{"formula": "tetragonal germanium diselenide", "sg": "I4̄2d", "case": "chlorine replacing selenium (ClSe), 1 of 16 replaced", "xc": "RPBE", "cell spin magnetic moment [Bohr magnetons]": 1, "highest spin magnetic moment among all atomic sites [Bohr magnetons]": 0.117}